Relaxed structures from a DFT study of P on C's site at the C core of the 30° Shockley partial in SiC (F-43m)

They can include metastable forms and reference structures, such as a clean host or a free molecule. Learned potentials proposed many of the starting structures, and made any amorphous part.

The defect in the dipole's cell (C287PSi288, net moment 0.9 μB), relaxed in r2SCAN:
576
Lattice="16.4965 -15.1155 0.7512 15.6266 15.1155 -0.6638 0 0 12.3218" pbc="T T T"
C 9.607 7.234 -0.276
Si 20.34 5.342 -0.168
C 20.321 7.223 -0.172
Si 11.404 7.857 -0.192
Si 22.092 7.85 -0.225
C 11.422 9.75 -0.171
Si 13.281 2.829 -0.094
C 13.225 4.714 -0.147
C 18.573 4.713 -0.127
Si 15.006 5.338 -0.125
C 14.987 7.225 -0.135
Si 16.765 7.848 -0.129
C 16.769 9.736 -0.104
Si 13.217 10.371 -0.109
Si 18.543 10.356 -0.12
C 18.566 12.246 -0.068
C 13.265 12.262 -0.037
Si 15.06 12.897 -0.016
C 9.986 -0.36 0.129
Si 11.694 0.304 0.052
Si 10.004 -2.262 0.231
Si 20.632 -2.186 0.177
C 22.519 -5.33 0.315
C 24.321 -2.759 0.332
Si 8.261 -4.842 0.38
Si 24.313 -4.678 0.385
C 8.279 -3.012 0.38
C 6.462 -5.397 0.456
Si 4.699 -2.242 0.554
Si 26.146 -2.174 0.651
C 4.7 -0.331 0.698
C 31.675 -0.322 0.849
Si 3.007 0.323 0.77
Si 29.92 0.317 0.899
C 3.224 2.214 0.922
C 26.302 -0.286 0.954
Si 5.038 2.85 0.988
Si 26.523 2.892 1.138
C 5.092 4.73 1.062
C 26.546 4.763 1.171
Si 6.903 5.327 1.187
Si 8.708 7.877 1.238
C 8.784 2.144 1.318
C 24.752 2.347 1.256
C 10.524 4.704 1.323
Si 22.995 5.383 1.287
C 22.985 7.252 1.297
Si 10.574 2.816 1.382
Si 21.272 2.843 1.399
C 15.904 4.712 1.423
C 21.236 4.727 1.364
Si 12.316 5.336 1.377
Si 17.679 5.337 1.414
C 12.303 7.227 1.361
C 17.658 7.223 1.406
Si 19.432 7.846 1.38
Si 14.092 7.851 1.403
C 14.103 9.741 1.431
C 19.429 9.73 1.401
Si 15.888 10.367 1.448
C 7.373 -0.496 1.452
C 23.087 -0.309 1.489
Si 19.602 0.319 1.548
C 14.184 2.196 1.469
C 19.517 2.205 1.462
Si 15.956 2.825 1.47
C 15.928 12.258 1.511
Si 17.71 12.892 1.504
C 12.538 -0.326 1.625
C 17.848 -0.317 1.581
Si 9.042 0.284 1.625
Si 14.294 0.31 1.583
Si 24.725 0.527 1.591
C 14.398 -12.903 1.695
Si 16.179 -12.269 1.676
C 16.23 -10.381 1.734
Si 18.015 -9.75 1.746
Si 16.224 -4.718 1.74
C 16.176 -2.834 1.688
Si 12.621 -2.212 1.71
Si 17.946 -2.202 1.683
Si 12.691 -9.738 1.782
C 12.693 -7.858 1.8
C 18.032 -7.862 1.767
Si 14.468 -7.231 1.768
Si 19.819 -7.232 1.801
C 14.449 -5.348 1.755
C 19.811 -5.344 1.781
Si 10.896 -4.741 1.82
Si 21.598 -4.709 1.827
C 10.86 -2.856 1.784
C 21.557 -2.822 1.762
Si 23.333 -2.159 1.784
C 23.414 -7.882 1.916
Si 9.14 -7.259 1.902
C 9.131 -5.391 1.919
Si 7.361 -2.335 1.883
C 25.219 -5.329 1.962
Si 5.574 -4.771 2.014
C 5.587 -2.891 2.044
Si 27.024 -4.726 2.11
C 27.063 -2.833 2.187
Si 5.763 0.294 2.171
Si 28.879 -2.217 2.263
C 2.166 -0.328 2.296
Si 0.423 0.317 2.337
C 29.026 -0.322 2.417
Si 27.292 0.323 2.504
C 5.976 2.165 2.509
C 27.377 2.223 2.647
Si 25.663 5.38 2.734
Si 7.812 2.753 2.782
Si 23.89 2.945 2.825
C 7.81 4.667 2.762
C 23.878 4.798 2.816
Si 9.606 5.324 2.837
C 9.606 7.23 2.804
C 22.164 2.225 2.939
C 13.22 4.708 2.934
Si 20.343 5.347 2.912
C 14.987 7.224 2.945
C 20.325 7.23 2.908
Si 11.402 7.856 2.888
Si 22.095 7.863 2.854
C 11.418 9.751 2.91
Si 22.223 0.332 3.039
C 11.486 2.183 2.964
C 16.859 2.199 3.021
Si 13.27 2.821 2.987
Si 18.62 2.831 2.997
C 18.575 4.716 2.953
Si 15.003 5.336 2.955
Si 16.768 7.85 2.951
C 16.776 9.74 2.976
Si 13.213 10.371 2.973
Si 18.555 10.364 2.96
C 13.256 12.263 3.047
C 18.596 12.258 3.012
C 15.198 -0.321 3.127
C 20.487 -0.309 3.116
Si 11.609 0.303 3.143
Si 16.95 0.313 3.108
Si 15.05 12.896 3.067
C 17.052 -12.903 3.207
Si 18.844 -12.268 3.222
C 13.516 -2.842 3.247
C 18.856 -2.831 3.247
Si 15.278 -2.205 3.217
C 9.822 -0.347 3.234
Si 13.526 -12.266 3.255
C 13.567 -10.377 3.306
C 18.901 -10.38 3.287
Si 20.696 -9.751 3.344
Si 15.345 -9.747 3.284
C 15.356 -7.861 3.304
Si 17.136 -7.231 3.304
C 11.791 -5.361 3.344
C 17.122 -5.346 3.289
Si 13.558 -4.724 3.296
Si 18.902 -4.716 3.304
Si 9.959 -2.226 3.323
Si 20.629 -2.193 3.262
C 10.036 -7.871 3.414
C 20.719 -7.859 3.356
Si 11.806 -7.238 3.353
Si 22.514 -7.233 3.429
C 22.521 -5.327 3.395
C 24.33 -2.749 3.408
C 6.457 -5.375 3.538
Si 8.226 -4.75 3.463
Si 24.316 -4.675 3.464
C 8.193 -2.835 3.47
Si 4.758 -2.243 3.635
Si 26.175 -2.186 3.729
C 4.922 -0.347 3.739
Si 3.126 0.308 3.823
C 31.644 -0.323 3.937
C 26.417 -0.318 4.047
Si 29.897 0.318 3.991
Si 24.771 0.526 3.955
C 3.253 2.202 3.994
Si 5.064 2.82 4.056
C 5.1 4.714 4.133
Si 26.537 2.899 4.222
C 24.781 2.34 4.342
C 26.553 4.767 4.252
Si 6.905 5.324 4.264
Si 8.707 7.875 4.318
C 8.749 2.126 4.412
C 10.516 4.693 4.406
C 21.235 4.729 4.444
Si 22.993 5.388 4.374
C 12.301 7.223 4.441
C 22.985 7.256 4.377
C 14.186 2.195 4.546
C 19.514 2.206 4.542
Si 10.556 2.797 4.468
Si 15.957 2.825 4.548
Si 21.268 2.845 4.482
C 15.905 4.711 4.503
Si 12.312 5.33 4.458
Si 17.679 5.337 4.493
C 17.658 7.222 4.486
Si 14.091 7.848 4.482
Si 19.431 7.846 4.46
C 14.104 9.74 4.509
C 19.428 9.728 4.485
Si 15.889 10.367 4.526
C 23.196 -0.273 4.594
Si 14.296 0.309 4.645
Si 19.592 0.32 4.638
C 15.931 12.258 4.585
Si 17.715 12.895 4.573
C 12.546 -0.33 4.671
C 17.842 -0.317 4.665
C 14.39 -12.902 4.777
Si 16.173 -12.268 4.758
C 16.227 -10.379 4.815
Si 18.012 -9.746 4.827
C 18.031 -7.859 4.848
Si 14.469 -7.23 4.85
C 14.45 -5.348 4.838
Si 16.224 -4.718 4.822
C 10.866 -2.863 4.841
C 16.176 -2.834 4.771
C 21.574 -2.808 4.841
Si 12.622 -2.215 4.777
Si 17.944 -2.202 4.765
Si 8.937 0.262 4.826
Si 12.695 -9.736 4.863
C 12.695 -7.857 4.882
Si 19.82 -7.229 4.883
C 19.815 -5.339 4.862
Si 10.898 -4.743 4.887
Si 21.604 -4.702 4.908
Si 23.362 -2.141 4.871
C 23.414 -7.883 4.995
Si 9.141 -7.258 4.961
C 9.133 -5.391 4.961
C 25.217 -5.329 5.042
Si 5.573 -4.771 5.104
Si 7.339 -2.3 5.109
Si 27.021 -4.727 5.195
C 5.576 -2.901 5.155
C 27.057 -2.834 5.28
C 2.19 -0.324 5.332
Si 28.871 -2.211 5.351
Si 0.438 0.316 5.389
Si 5.716 0.295 5.381
C 28.998 -0.316 5.52
Si 27.244 0.335 5.605
C 5.952 2.18 5.607
C 7.339 -0.49 5.683
C 27.376 2.228 5.733
C 7.806 4.676 5.843
Si 25.659 5.381 5.812
Si 7.796 2.766 5.866
Si 23.895 2.904 5.893
C 23.882 4.776 5.89
Si 9.604 5.326 5.917
C 9.606 7.231 5.884
Si 22.093 7.856 5.934
C 11.502 2.185 6.04
C 22.161 2.226 6.014
C 13.224 4.712 6.013
C 18.574 4.715 6.034
Si 15.005 5.337 6.035
Si 20.341 5.345 5.992
C 14.987 7.225 6.026
C 20.323 7.225 5.989
Si 16.766 7.849 6.031
Si 11.403 7.855 5.968
C 11.422 9.749 5.99
Si 18.546 10.36 6.039
Si 22.257 0.343 6.101
C 16.857 2.198 6.101
Si 13.277 2.827 6.065
Si 18.619 2.83 6.077
C 16.77 9.737 6.057
Si 13.216 10.37 6.052
C 18.566 12.247 6.094
C 13.263 12.261 6.124
Si 15.059 12.897 6.144
C 15.186 -0.32 6.207
C 20.504 -0.303 6.179
Si 11.677 0.301 6.199
Si 16.943 0.312 6.189
C 17.057 -12.904 6.28
Si 13.524 -12.266 6.339
Si 18.852 -12.271 6.293
C 13.509 -2.839 6.327
C 18.859 -2.829 6.326
Si 15.273 -2.204 6.297
Si 20.633 -2.186 6.338
C 9.981 -0.365 6.272
C 13.567 -10.377 6.388
C 18.904 -10.382 6.361
Si 20.699 -9.76 6.416
Si 15.344 -9.747 6.365
C 15.356 -7.861 6.386
C 20.72 -7.865 6.434
Si 11.803 -7.235 6.433
Si 17.136 -7.23 6.385
C 11.784 -5.356 6.424
C 17.124 -5.345 6.369
Si 13.554 -4.722 6.376
Si 18.903 -4.713 6.384
Si 9.996 -2.255 6.39
C 10.029 -7.862 6.49
Si 22.514 -7.236 6.508
C 22.519 -5.33 6.476
Si 8.257 -4.822 6.527
Si 24.312 -4.679 6.545
C 8.278 -2.999 6.523
C 24.32 -2.759 6.492
C 6.465 -5.392 6.617
Si 4.702 -2.234 6.713
Si 26.145 -2.174 6.812
C 4.729 -0.336 6.829
Si 3.039 0.321 6.909
C 31.67 -0.322 7.006
C 26.301 -0.286 7.115
Si 29.918 0.318 7.058
C 3.233 2.212 7.08
Si 5.055 2.828 7.136
C 5.096 4.719 7.219
Si 26.522 2.892 7.299
C 26.546 4.763 7.332
Si 6.904 5.328 7.344
C 7.37 -0.501 7.439
C 24.751 2.347 7.417
Si 22.995 5.382 7.447
Si 8.708 7.877 7.398
C 8.788 2.149 7.471
Si 10.575 2.815 7.539
C 10.526 4.705 7.484
C 21.236 4.727 7.524
Si 12.317 5.336 7.537
C 12.304 7.227 7.522
C 22.986 7.251 7.455
Si 19.432 7.847 7.539
C 23.087 -0.309 7.65
C 14.187 2.197 7.627
C 19.517 2.205 7.623
Si 15.958 2.826 7.629
Si 21.272 2.843 7.56
C 15.905 4.712 7.583
Si 17.679 5.338 7.574
C 17.658 7.223 7.566
Si 14.092 7.851 7.563
C 14.103 9.742 7.591
C 19.43 9.73 7.562
Si 15.887 10.367 7.607
C 17.848 -0.317 7.742
Si 9.01 0.276 7.716
Si 14.297 0.311 7.737
Si 19.603 0.319 7.709
C 15.927 12.258 7.671
Si 17.708 12.891 7.658
Si 16.178 -12.269 7.835
C 16.177 -2.834 7.85
Si 17.946 -2.202 7.844
C 12.545 -0.326 7.769
Si 24.725 0.527 7.753
C 14.397 -12.903 7.856
C 16.229 -10.38 7.895
Si 12.691 -9.738 7.943
Si 18.014 -9.749 7.905
C 18.031 -7.861 7.927
Si 14.468 -7.231 7.929
C 14.45 -5.348 7.916
C 19.811 -5.343 7.941
Si 16.224 -4.718 7.901
C 10.865 -2.857 7.939
C 21.557 -2.821 7.922
Si 12.624 -2.212 7.865
Si 23.333 -2.158 7.944
C 12.693 -7.858 7.961
Si 19.818 -7.231 7.96
Si 10.899 -4.742 7.975
Si 21.598 -4.709 7.988
Si 7.36 -2.311 7.995
C 23.414 -7.88 8.076
Si 9.142 -7.262 8.054
C 9.136 -5.396 8.061
C 25.218 -5.328 8.122
Si 5.575 -4.768 8.171
C 5.589 -2.89 8.204
Si 27.024 -4.726 8.27
C 27.063 -2.833 8.347
Si 5.789 0.282 8.28
Si 28.879 -2.216 8.423
C 2.164 -0.327 8.431
Si 0.422 0.317 8.485
C 29.025 -0.322 8.578
Si 27.292 0.323 8.665
C 5.988 2.161 8.673
C 27.377 2.224 8.808
Si 7.822 2.765 8.927
C 7.813 4.675 8.919
Si 25.662 5.381 8.894
Si 23.89 2.945 8.986
C 23.878 4.798 8.976
Si 9.61 5.332 8.994
C 9.608 7.235 8.964
Si 11.404 7.859 9.048
Si 22.095 7.856 9.012
C 11.496 2.191 9.12
C 22.164 2.224 9.1
Si 13.279 2.826 9.145
C 13.224 4.713 9.094
C 18.575 4.715 9.113
Si 15.006 5.338 9.116
Si 20.343 5.345 9.072
C 14.988 7.226 9.106
C 20.323 7.227 9.068
Si 16.767 7.849 9.111
C 16.774 9.739 9.137
C 11.419 9.754 9.071
Si 13.213 10.372 9.134
Si 18.551 10.361 9.118
Si 22.222 0.332 9.2
C 16.859 2.199 9.181
Si 18.62 2.83 9.157
C 13.256 12.264 9.207
C 18.59 12.256 9.171
Si 15.05 12.897 9.226
C 9.846 -0.346 9.336
C 15.197 -0.32 9.287
C 20.487 -0.309 9.277
Si 11.631 0.31 9.276
Si 16.95 0.313 9.268
C 17.052 -12.903 9.364
Si 13.526 -12.265 9.415
Si 18.845 -12.267 9.372
C 18.902 -10.379 9.445
Si 15.345 -9.747 9.445
C 13.516 -2.841 9.407
C 18.856 -2.831 9.409
Si 15.278 -2.204 9.378
Si 20.629 -2.193 9.424
C 13.567 -10.377 9.467
Si 20.696 -9.747 9.493
C 15.355 -7.861 9.466
C 20.719 -7.856 9.513
Si 11.806 -7.238 9.513
Si 17.135 -7.231 9.464
C 11.79 -5.36 9.504
C 17.122 -5.346 9.45
Si 13.558 -4.723 9.457
Si 18.902 -4.715 9.465
Si 9.968 -2.23 9.47
C 10.035 -7.87 9.572
Si 22.515 -7.232 9.588
C 22.521 -5.326 9.556
Si 8.234 -4.778 9.596
Si 24.316 -4.674 9.624
C 8.207 -2.864 9.581
C 24.33 -2.748 9.569
C 6.458 -5.383 9.694
Si 4.748 -2.25 9.782
Si 26.176 -2.185 9.89
C 4.885 -0.347 9.86
Si 3.093 0.308 9.952
C 31.647 -0.322 10.093
Si 24.772 0.526 10.117
C 26.418 -0.318 10.208
Si 29.898 0.318 10.15
C 3.249 2.203 10.15
Si 5.056 2.851 10.192
C 5.098 4.732 10.284
Si 26.536 2.9 10.384
C 26.552 4.768 10.413
Si 6.907 5.33 10.42
C 24.781 2.341 10.503
Si 22.993 5.386 10.535
C 22.984 7.253 10.538
Si 8.708 7.878 10.478
C 8.787 2.183 10.558
Si 10.587 2.836 10.623
Si 21.268 2.844 10.643
C 10.529 4.717 10.566
C 21.234 4.728 10.605
Si 12.322 5.342 10.618
C 12.305 7.231 10.602
C 17.654 7.219 10.647
Si 19.427 7.837 10.621
Si 14.094 7.853 10.643
C 19.417 9.716 10.645
C 14.187 2.197 10.707
C 19.513 2.205 10.703
Si 15.958 2.825 10.709
C 15.905 4.71 10.664
Si 17.678 5.334 10.654
C 14.105 9.743 10.67
Si 15.889 10.368 10.687
C 15.93 12.259 10.746
Si 17.713 12.894 10.733
C 12.54 -0.327 10.829
C 17.84 -0.318 10.827
C 23.196 -0.273 10.756
Si 14.296 0.31 10.806
Si 19.591 0.319 10.799
C 14.391 -12.902 10.937
Si 16.174 -12.268 10.916
C 16.175 -2.834 10.933
Si 12.622 -2.213 10.936
Si 17.943 -2.202 10.927
Si 9.133 0.367 10.894
C 16.228 -10.379 10.975
Si 12.694 -9.735 11.025
Si 18.013 -9.746 10.986
C 12.694 -7.856 11.044
C 18.032 -7.858 11.008
Si 14.468 -7.23 11.011
Si 19.82 -7.228 11.042
C 14.449 -5.347 10.999
C 19.815 -5.338 11.022
Si 10.897 -4.744 11.046
Si 16.223 -4.718 10.983
C 10.862 -2.86 10.998
C 21.574 -2.808 11.002
Si 23.362 -2.14 11.032
Si 9.14 -7.26 11.122
C 9.13 -5.391 11.119
Si 21.604 -4.701 11.069
C 23.416 -7.88 11.155
C 25.218 -5.327 11.203
Si 7.347 -2.501 11.202
Si 5.557 -4.802 11.261
C 5.557 -2.932 11.304
Si 27.022 -4.726 11.356
C 27.058 -2.833 11.441
Si 28.872 -2.21 11.512
C 2.188 -0.322 11.49
Si 0.434 0.317 11.549
Si 5.468 0.408 11.504
C 29.002 -0.316 11.681
Si 27.246 0.336 11.766
C 5.916 2.231 11.761
P 7.343 -0.441 11.906
C 27.376 2.229 11.894
Si 7.803 2.771 12.024
C 7.805 4.677 12.003
Si 25.658 5.383 11.974
Si 23.895 2.904 12.055
C 23.881 4.777 12.052
Si 9.607 5.332 12.079
C 11.505 2.19 12.202
C 22.161 2.226 12.176
Si 18.618 2.829 12.239
C 20.504 -0.303 12.34
Si 22.256 0.343 12.262
C 16.856 2.197 12.263
C 17.056 -12.904 12.44
C 15.18 -0.32 12.371
Si 16.94 0.312 12.351
Si 13.524 -12.266 12.5
Si 18.848 -12.268 12.453
C 13.568 -10.377 12.548
C 18.904 -10.381 12.521
Si 15.345 -9.747 12.526
C 15.357 -7.861 12.546
Si 17.136 -7.231 12.545
C 17.124 -5.346 12.53
Si 13.552 -4.721 12.538
Si 18.903 -4.714 12.545
C 13.505 -2.837 12.489
C 18.859 -2.829 12.487
Si 15.271 -2.204 12.459
Si 20.698 -9.754 12.576
C 20.72 -7.862 12.595
Si 11.801 -7.234 12.595
C 11.78 -5.353 12.587
C 10.026 -7.858 12.655
Si 22.515 -7.235 12.669
